* S substituting for Cu at the coincidence interface of Al-terminated θ-CuAl2(001) with two sheets of graphene, most stable site, one solute atom per 1.08 nm², matched at 3:20 surface cells, rotated by 15°, graphene strained by 3.5% and -0.4%: r2SCAN+rVV10 (remark: an idealized interface, with no sites tried inside the graphene) minimum S-Al distance from the solute 2.43 Å, minimum S-C distance from the solute 3.12 Å, Voronoi volume V_V of solute S 18.5 Å³
* S substituting for Sc at the Σ3 (112)[1-10] symmetric tilt grain boundary in L12 Al3Sc, most stable site, one solute atom per 1.64 nm²: r2SCAN meta-GGA minimum S-Al distance from the solute 2.45 Å, minimum S-Sc distance from the solute 2.57 Å, Bader charge of the sulfur solute -1.62 e, Voronoi volume V_V of solute S 19.0 Å³